Computed values

SiGe7 [P-43m], +1.6% biaxial strain in the (111) plane / PET-OMAD-S (machine-learned potential) / volume per atom 22.9 Å^3/atom